Ba2NiN2 in I4/mmm; r²SCAN+rVV10; largest on-site spin moment: 1.028 μ_B
BaSrCrSnO6 in F-43m; HSE03; largest on-site spin moment: 2.237 μ_B
C14H24N2NiO15P4 in C2/c, at 4 GPa; r²SCAN+rVV10; largest on-site spin moment: 1.672 μ_B
KTiSe2 in C2/c; hybrid DFT (HSE06); largest on-site spin moment: 0.898 μ_B
ScRh3Co3Ge4 in P-6m2; DFT (PBE); largest on-site spin moment: 0.000 μ_B
Sr2RuFeS6 in C2/m; HSE12; largest on-site spin moment: 3.864 μ_B
inverse Heusler Mn2CoAl; hybrid DFT (HSE06) (remark: doubtful); largest on-site spin moment: 3.731 μ_B
NaFeClBr3 in P1; hybrid DFT (HSE06); largest on-site spin moment: 3.951 μ_B